Crystal	Case	Method	Remark	(+1/-1) transition level below the conduction band [eV]
low-density amorphous InGaZnO4 (5.24 g/cm³) with one O atom replaced by F	at an O site with original bond lengths of 1.84 and 1.84 Å (Ga–O) and 2.04 Å (Zn–O)	DD-PBE0	a learned potential made the glass; not checked against measurements; one site in one model; the ion has left its site, so it's more like an interstitial near a neutral vacancy	0.03